Simulation summary

## pristine Ru(0001), reaction RuCp2 → C10H9Ru* + H* (by C-H scission; RuCp2 = bis(cyclopentadienyl)ruthenium) at a full inhibitor layer of pyridine (bound by pyridine → pyridine*; 2.5 per nm²), less one molecule per cell,, lateral cell area: 1.57 nm²
optB88-vdW//r2SCAN+rVV10 results
remark: not checked against measurements
reaction energy (from the separated reactants to the adsorbed products): -1.05 eV

## low-density a-InGaZnO4 (5.53 g/cm³) with interstitial F, mean over 3 sites with 1 In + 1 Zn around the defect's anion, Fermi level at the conduction band minimum, against ½F2
HSE06 results
remark: a learned potential made the glass; not checked against measurements
formation energy (charge -1): -3.80 eV

## 4-formula-unit SrTiO3 perovskite supercell with 3 Ba substituted for Sr, lowest arrangement found, (110) film at +2% biaxial strain, space group Pm
r2SCAN+rVV10 results
remark: not checked against measurements; for one orientation of the dopants
share of O in the valence band edge: 0.99
share of Ti in the conduction band edge: 0.89
share of O in the conduction band edge: 0.09

## amorphous In-Ga-Zn-O (In:Ga:Zn = 1:1:2), O atom (bonded to 2 In and 2 Zn; 4.00 Å from the defect) at an O vacancy holding one H (charge +1; as H on metal; the missing O was bonded to 2 Ga and 1 Zn; nearest metals Ga at 1.7 Å, Ga at 1.9 Å, Zn at 2.0 Å, In at 3.2 Å and Zn at 3.4 Å)
LAK on r2SCAN geometries results
remark: such values missed their lab check; a learned potential made the glass
quadrupole coupling C_Q of ¹⁷O: -1.86 MHz